DFT results

gas-phase reaction AuCl → Au + Cl by a collision-limit estimate on r2SCAN-D4//PBE0-D3(BJ) (remark: not checked against measurements) -> log10 of an upper bound on the high-pressure rate constant in s⁻¹ (200 °C) -18.3, log10 of an upper bound on the high-pressure rate constant in s⁻¹ (300 °C) -12.6, log10 of an upper bound on the high-pressure rate constant in s⁻¹ (400 °C) -8.5
dried amorphous SiO2, with strained, exposed Si and 1.4 free OH per nm², reaction O-H* + PH3 → O-PH2* + H2, 1.45 nm² cell, gas at 10 Pa by transition-state theory on ωB97M-V//r2SCAN+rVV10 (remark: r2SCAN+rVV10 missed its lab check on sticking probabilities; one patch of a glass that a learned potential made; other bonds change too; the slab has a lower form; with estimated vibrations) -> log10 of the rate constant of the reaction from the adsorbed state in s⁻¹ (250 °C) -19.8
full-Heusler Ga<sub>2</sub>LiRh by TASK (remark: not checked against measurements) -> Fermi surface area summed over both spins 37.1 Å⁻², mean Fermi velocity 10.4 ×10⁵ m/s, density of states at the Fermi level 0.313 states/(eV atom)
hexagonal GeO<sub>2</sub>, H interstitial (H<sub>i</sub>), at the energy minimum of the migration path by r²SCAN (remark: a rival form or path lies close; not checked against measurements) -> lowest principal value of the elastic dipole (positive if it expands the crystal) (charge +1, Fermi level at the valence band top) -2.1 eV, middle principal value of the elastic dipole (positive if it expands the crystal) (charge +1, Fermi level at the valence band top) 0.4 eV, highest principal value of the elastic dipole (positive if it expands the crystal) (charge +1, Fermi level at the valence band top) 2.1 eV
HfO<sub>2</sub> in the polar orthorhombic Pca2_1 structure with Gd replacing 12.5% and Si replacing 6.25% of the cations, charge-balanced by vacancies on 3.12% of the O sites, cell and ions relaxed to zero stress, single Hf<sub>26</sub>Gd<sub>4</sub>Si<sub>2</sub>O<sub>62</sub> SQS cell by r2SCAN+rVV10 (remark: not checked against measurements; the polar phase is strongly distorted) -> lattice constant a 5.283 Å, lattice constant b 5.070 Å, lattice constant c 5.108 Å
bare Ru(0001), C atom (bonded to 3 C and Ru; one of 2 alike) of intact adsorbed Ru(EtCp)2, coverage 0.99 per nm² by PBEsol ΔSCF on r2SCAN+rVV10 geometries (remark: not checked against measurements; at best metastable, as a reacted form is lower; the hole is probably overscreened in this small cell; a charge-transfer final state, so the main line may lie higher) -> core-level C 1s binding-energy shift (relative to C bonded to 3 C and Ru in gaseous Ru(EtCp)2, after adding the adsorbate-free surface's work function) 0.41 eV
amorphous InGaZnO4 with 6.9 OH per nm², reaction O-Ta(NMe2)4* + H2O → O-Ta(NMe2)3(OH)* + HNMe2 (co-reactant's ligand exchange; following O-H* + Ta(NMe2)5 → O-Ta(NMe2)4* + HNMe2; the grafted Ta is bonded to two O of the surface), 1.16 nm² cell by r2SCAN+rVV10 (remark: one patch of a glass that a learned potential made) -> H-N distance at the transition state (a bond that the reaction forms) 1.39 Å, Ta-O distance at the transition state (a bond that the reaction forms) 2.62 Å, O-H distance at the transition state (a bond that the reaction breaks) 1.11 Å, Ta-N distance at the transition state (a bond that the reaction breaks) 2.25 Å, lower bound on the transition state's imaginary frequency 307 cm-1
Au [Fm-3m], unsupported 1.91-nm-thick nanosheet with (111) faces, made, 8-layer slab by PBEsol + non-self-consistent spin-orbit coupling on rescaled r2SCAN geometries -> density of states at the Fermi level 0.319 states/(eV atom)
wurtzite Al0.75Sc0.25N with Gd on 2.08% of the cation sites, stress-free, one quasi-random Al35Sc12GdN48 cell, single domain by r2SCAN+rVV10 -> clamped-ion piezoelectric constant e33 -0.51 C/m², internal-strain part of the piezoelectric constant e33 2.72 C/m², clamped-ion elastic constant C33 383 GPa
free-standing (100) film of 6 cation layers cut from body-centred tetragonal (P42/mnm) GaN, indexing cell: 5.5 × 5.5 × 3.2 Å, adsorbates: none by r2SCAN+rVV10 (remark: not checked against measurements; the k-mesh can miss a band edge) -> electron affinity (from the bulk band edge, mean of both faces) 3.66 eV
neutral Rb atom interacting with a neutral Ta atom in vacuum, lowest state found, head-on (180° c.m. scattering), c.m. energies by scalar-relativistic LDA (remark: not checked against measurements; lacks spin-orbit coupling, which matters here) -> distance of closest approach (at 1 eV) 2.183 Å, distance of closest approach (at 3 eV) 1.987 Å, distance of closest approach (at 10 eV) 1.729 Å, distance of closest approach (at 30 eV) 1.474 Å, distance of closest approach (at 100 eV) 1.182 Å
the gas-phase reaction cyclo[CH2CH2CH2CHCH] → CpH + H2 by rev-vdW-DF2//PBE0-D3(BJ) (remark: not checked against measurements) -> reaction enthalpy at 298 K 85.1 kJ/mol
Si2N2O [Cmc21], N on O's site next to N on O's site, charge +2, C1 but nearly Cs symmetry, atom: the other of the defect's two N, with 1 N and 2 Si as neighbours by r²SCAN -> on-site force constant (stiffest axis, with all other atoms held) 54.0 eV/Å², on-site force constant (middle axis, with all other atoms held) 27.9 eV/Å², on-site force constant (softest axis, with all other atoms held) 10.9 eV/Å²
YAl3N4 [Cm], Si on Y's site, an ordered alloy by HSE06 + a hydrogenic model with r2SCAN's band mass (remark: the host's gap may be too narrow; this method missed its lab check) -> transition level above valence band (+1/0) 3.70 eV, transition level below conduction band (+1/0) 0.04 eV
amorphous In-Zn oxide (In:Zn = 1:1), O atom (neighbours Zn at 1.87 Å (which has 4 O), Zn at 2.00 Å (4 O), In at 2.23 Å (5 O), In at 2.40 Å (6 O)), defect-free, quenched sample 1, 1 eV broadening, energy scale calibrated to ZnO's measured peak by r2SCAN with a full core hole (remark: not checked against measurements; a learned potential made the glass) -> peak cross-section of the O K-edge absorption (1st of 5 peaks) 0.93 Mb, peak cross-section of the O K-edge absorption (2nd of 5 peaks) 0.89 Mb, peak cross-section of the O K-edge absorption (3rd of 5 peaks) 0.86 Mb, peak cross-section of the O K-edge absorption (4th of 5 peaks) 0.44 Mb, peak cross-section of the O K-edge absorption (5th of 5 peaks) 0.48 Mb
CO/PtSi(011), Si-terminated (axes b < a < c), surface cell area 1.58 nm² by r2SCAN+rVV10//rev-vdW-DF2 (remark: not checked against measurements; at best metastable in rev-vdW-DF2; lies above a mixture of thinner and denser layers in rev-vdW-DF2) -> mean adsorption energy per adsorbate (negative if bound) (10.1 per nm²) -0.37 eV
Zr–O bond cleavage in Zr(OH)<sub>3</sub>-OZr(OH)<sub>3</sub> (a cluster model of ZrO<sub>2</sub>) by H<sub>2</sub>SO<sub>4</sub> in aqueous solution, 3 extra explicit H2O, [preassociated etchant] = 1 M, via initial coordination of the entering group to the metal by PBE0-D3(BJ)/SMD//B3LYP-D4 (remark: this method missed its lab check; the metal has fewer neighbors than in many solids, so may react far more easily than its film; the metal may hold too few waters; ωB97M-V's barriers on metals are below measured ones; forms with a further bridge, which can be much lower, were left out) -> Gibbs energy barrier at 25 °C (largest rise from the reactants or any minimum reached first) 42.7 kJ/mol, log10 of the Eyring rate per bond in s⁻¹ (25 °C, 1 mol/L of preassociated etchant) 5.3
rutile TiO2 [P42/mnm], W on Ti's site, charge +2, atom: O with 1 W at 1.91 Å and 2 Ti at 2.05 to 2.06 Å, 1.9 Å from the defect by r2SCAN ΔSCF (remark: such values missed their lab check) -> core-level O 1s binding-energy shift (relative to the perfect crystal) 0.48 eV, initial-state part of the O 1s shift (relative to the perfect crystal) 0.44 eV, final-state (screening) part of the O 1s shift (relative to the perfect crystal) 0.04 eV
clean Si(001)-2×1, neutral N atom on Si's site, 2.36 nm² cell by r2SCAN+rVV10 (remark: includes a rearrangement of the surface; the dopant has lost some of that site's bonds) -> mean length of the N atom's bonds to the host (in the second atomic layer) 1.82 Å
superlattice of alternating rutile TiO<sub>2</sub> and ZrO<sub>2</sub> layers in the (100) orientation, stress-free P2 phase, 1/3 cation-plane repeat, a, b, c directions of ideal rutile by PBEsol on r2SCAN+rVV10 geometries (remark: this method missed its lab check) -> optical permittivity along a 5.32, optical permittivity along b 5.34, optical permittivity along c 5.72
gas-phase dissociative ionization e⁻ + Me2S2 → CH3SS + CH3⁺ + 2 e⁻, parent molecule: dimethyl disulfide by ωB97M-V//ωB97X-D3(BJ) (remark: not checked against measurements) -> thermochemical threshold energy at 0 K 12.24 eV
zinc blende CSi, Li interstitial (Li<sub>i</sub>), +1 charge state, 1 × 10²⁰ defects per cm³, at 300 K within the relaxation time approximation, excluding scattering by free carriers by HSE06 (partly with r2SCAN force constants) + T-matrix and Boltzmann transport (remark: the same calculation in r2SCAN missed its lab check on dopants that give free carriers; the defect's scattering is probably a little low; may not be converged in the phonon mesh) -> phonon frequency (below which 50% of the heat is carried) 4.5 THz, phonon mean free path (below which 50% of the heat is carried) 800 nm
uncovered (111) face of iridium, C atom (bonded to 3 H and C) of intact adsorbed EtCOOH, coverage = 0.98/nm2 by RPBE ΔSCF on r2SCAN+rVV10 geometries (remark: not checked against measurements; the hole is probably overscreened in this small cell) -> core-level C 1s binding-energy shift (relative to C bonded to 3 H and C in gaseous EtCOOH, after adding the adsorbate-free surface's work function) -0.14 eV
Nb_Si in an amorphous-SiO<sub>2</sub> stack between Mo(110) electrodes carrying 1.8×10¹⁴ additional O per cm², interface 1, 2.6 Å from the electrode's outermost plane, site with 4 O neighbours, 8.9×10¹³ per cm² by r²SCAN (remark: one site in one model; includes a wider rearrangement of the stack; not checked against measurements) -> formation energy at the electrode's Fermi level (against bcc Nb and Si) 0.20 eV